Computed values

NbIrCu4 (F-43m), neutral Ir vacancy, 24-atom cell, from the pure elements | HSE06 hybrid DFT (remark: doubtful: it includes the strain energy of another functional's geometry) | formation energy 4.2 eV
NbWMo2Si8 (I4/mmm), neutral Si vacancy (next to 4 Mo, 5 Si and 1 W), 24-atom cell, from the pure elements | SCAN (remark: doubtful: it includes the strain energy of another functional's geometry) | formation energy 3.2 eV
Al3B2In3N8 (No. 35), neutral vacancy on the N sublattice (site 4 of 4), 32-atom cell, chemical potentials of the pure elements | DFT-LDA (remark: doubtful: it includes the strain energy of another functional's geometry) | formation energy 2.2 eV
AlAu2Sr2 (No. 12), neutral Al-on-Au antisite (9-fold site), 30-atom cell, chemical potentials of the pure elements | vdW-DF-cx (remark: doubtful: it includes the strain energy of another functional's geometry) | formation energy 0.9 eV
Nb2CuZn3 (P63/mmc), neutral Cu vacancy, 36-atom cell, from the pure elements | PET-OMat-S (machine-learned potential) | formation energy 1.4 eV
Ti4BiN2S (P-6m2), neutral Ti-on-Bi antisite, 32-atom cell, from the pure elements | PET-OMat-S (machine-learned potential) | formation energy -0.3 eV
Cd5MgS2Se4 (No. 146), neutral vacancy on the Cd sublattice (next to 4 Se), 24-atom cell, chemical potentials of the pure elements | DFT (PBEsol) | formation energy 3.6 eV
Pb5Sn3SSe7 (Pm), neutral Se-on-Pb antisite (site 2 of 5), 32-atom cell, from the pure elements | r2SCAN+SOC (remark: doubtful: it includes the strain energy of another functional's geometry) | formation energy 1.9 eV
Pd5BiSe (P4/mmm), neutral Pd-on-Bi antisite, 28-atom cell, from the pure elements | HSE06 hybrid DFT (remark: doubtful: it includes the strain energy of another functional's geometry) | formation energy 1.3 eV
AsSSi, neutral vacancy on the As sublattice in a sheet, 36-atom cell, chemical potentials of the pure elements | HSE06 hybrid DFT | formation energy 2.1 eV
Cd4S5Te3Zn4 (No. 156), neutral vacancy on the Zn sublattice (next to 4 Te), 48-atom cell, chemical potentials of the pure elements | DFT (PBEsol) | formation energy 1.4 eV
La3AuAl3Si2 (P31m), neutral Al vacancy, 27-atom cell, from the pure elements | PET-OMAD-S (machine-learned potential) | formation energy 0.4 eV